First-principles data

Compound & Symmetry & Functional & Contrast of the mask's dense lines [%] & Mask's difference in best focus between two pitches [nm] \\
\hline
Mg4RhGa3 & Pmm2 & Meep, on r2SCAN & 94.0 & 18.7 \\